Simulation summary

Calculations on an extra lanthanum atom in phosphosilicate glass with a 1:8 P-to-Si ratio (charge q = +1, average of all cells) with DFT-r2SCAN (remark: the glass is a bond-switching model) yield a Bader charge of La (at the start of migration) of 2.24 e, a net spin moment (at the start of migration) of 0 μB, a distance from La to its nearest atom (at the start of migration) of 2.16 Å and a strain energy of the glass (at the start of migration) of 7.59 eV.